## CaBiMn2O6 in Pmn21
r2SCAN+U results
states at the Fermi level: 0.16 per eV per atom